| crystal | symmetry | case | method | remark | result |
|---|---|---|---|---|---|
| tetragonal silver indium telluride AgInTe₂ | #122 | Zn substituting for In, 1 in 8 | DFT (r2SCAN) | doubtful: the k-mesh, or the interpolation on it, may be too coarse | lattice constant a 6.495 Å; lattice constant c 12.72 Å |
| monoclinic hafnium iridium germanide HfIr₃Ge₄ | #6 | - | DFT (r2SCAN) | - | lattice constant a 5.675 Å; lattice constant b 3.791 Å; lattice constant c 6.185 Å; density 13.05 g/cm³; mean distance to the nearest neighbour 2.495 Å; mean distance from Hf to its 10 nearest neighbours 2.810 Å |
| Mo₂GaC MAX phase | - | Ru substituting for Mo, 1 in 16 | DFT (r2SCAN) | - | lattice constant a 3.056 Å; lattice constant c 13.06 Å; mean distance from the doped site to its 3 nearest neighbours 2.114 Å; change in volume per atom -0.515 % |
| Sr2CaMoN4 | Pmn21 | - | hybrid DFT (HSE06) | - | lattice constant a 7.652 Å; lattice constant b 6.840 Å; lattice constant c 5.608 Å |
| tetragonal NbW₃ intermetallic | #131 | - | DFT (r2SCAN) | - | lattice constant a 5.120 Å; lattice constant c 5.060 Å |
| tetragonal FeGa₄Al intermetallic | #140 | - | DFT (r2SCAN) | - | lattice constant a 6.285 Å; lattice constant c 9.555 Å; density 6.365 g/cm³; mean distance to the nearest neighbour 2.519 Å; mean distance from Al to its 2 nearest neighbours 2.389 Å |
| tetragonal hafnium germanide Hf₂Ge | #140 | Al substituting for Ge, 1 in 8 | DFT (r2SCAN) | - | lattice constant a 6.629 Å; lattice constant c 5.273 Å; mean distance from the doped site to its 10 nearest neighbours 2.795 Å; change in volume per atom 0.605 % |
| Ruddlesden-Popper Sr₂TiO₄ | #139 | Ce substituting for Ti, 1 in 5 | DFT (PBEsol) | - | lattice constant a 3.972 Å; lattice constant c 12.53 Å; mean distance from the doped site to its 6 nearest neighbours 2.161 Å; change in volume per atom 5.564 % |
| triclinic Na₂Cu₃Ge₄O₁₂ | #2 | Sb substituting for Ge (5-fold site), 1 in 8 | DFT (r2SCAN) | not the ground state; doubtful: the cells may differ in a second way, such as a distortion that only some of them made, so their differences needn't come from the stated change | lattice constant a 5.490 Å; lattice constant b 6.421 Å; lattice constant c 7.683 Å; mean distance from the doped site to its 5 nearest neighbours 1.956 Å; change in volume per atom 2.069 % |
| Al5P2Sb3 | I-4m2 | As substituting for P, 1 in 10 | DFT (r2SCAN) | - | lattice constant a 4.170 Å; lattice constant c 29.55 Å; mean distance from the doped site to its 4 nearest neighbours 2.516 Å; change in volume per atom 0.431 % |
| tetragonal Ti₂Co₂Ni₂GaAl | #115 | - | DFT (r2SCAN) | - | lattice constant a 4.134 Å; lattice constant c 5.859 Å |
| monoclinic copper iridium sulfide CuIrS₂ | #10 | - | hybrid DFT (HSE06) | - | lattice constant a 6.261 Å; lattice constant b 3.573 Å; lattice constant c 6.271 Å; density 7.849 g/cm³; mean distance to the nearest neighbour 2.284 Å; β of the conventional cell 105.3 ° |
| A15 Nb₃In | - | Li substituting for In, 1 in 8 | DFT (r2SCAN) | - | lattice constant a 5.290 Å; mean distance from the doped site to its 12 nearest neighbours 2.913 Å; change in volume per atom -0.946 % |
| monoclinic In₄Al₂P₅As | #8 | N substituting for P (site 3 of 5), 1 in 15 | DFT (r2SCAN) | - | lattice constant a 17.66 Å; lattice constant b 4.057 Å; lattice constant c 8.100 Å; mean distance from the doped site to its 4 nearest neighbours 2.160 Å; change in volume per atom -3.050 % |
| MnBiAsO5 | P-1 | Al substituting for Mn, 1 in 4 | DFT (r2SCAN) | - | lattice constant a 5.311 Å; lattice constant b 6.811 Å; lattice constant c 7.004 Å; mean distance from the doped site to its 6 nearest neighbours 1.936 Å; change in volume per atom -1.868 % |
| monoclinic yttrium scandium gallium nitride Y₃Sc₂GaN₆ | #8 | - | DFT (r2SCAN) | - | lattice constant a 14.51 Å; lattice constant b 3.338 Å; lattice constant c 6.741 Å |